Simulation summary

Task: estimate the r²SCAN-D4//PBE0-D3(BJ) result for the gas-phase reaction Hf(N(CH3)2)4 → HfH(N(CH3)2)3 + CH3NCH2 (remark: the same calculation in ωB97M-V missed its lab check on main-group barriers; the saddle lies below the separated products).
Answer: single-step activation enthalpy at 298 K 171.0 kJ/mol